Computed values

| Crystal | Case | Functional | Remark | Result |
|---|---|---|---|---|
| isolated slab with 6 metal-atom layers built from bulk P21/c ZrO2 in the (111) orientation | 2 Zr of the second cation layer replaced by La, with 1 O vacancy, per 49 Å² cell, no adsorbates | r2SCAN+rVV10 | not checked against measurements | La dopant formation energy with hexagonal La2O3 as source and monoclinic ZrO2 as sink 0.115 eV per La; Δ(E_vac,near − E_vac,far) on doping (faces near to and far from the dopants) -0.65 eV |
| T-phase (P42/nmc) Hf0.5Zr0.5O2 (101) film with 6 layers of metal ions and vacuum on both sides | indexed on a 3.6 × 3.6 × 5.2 Å cell, Hf and Zr in alternate planes, with 2 H2O taken up on each face, doped with 1 La for Hf and 1 interstitial H per 45 Å² cell, dopants in the second cation layer at the face with the higher vacuum level before doping | one-shot HSE06 on r2SCAN+rVV10 orbitals and geometries | not checked against measurements | solution energy with chemical potentials set by H2O, hexagonal La2O3 and monoclinic HfO2 -0.539 eV per La |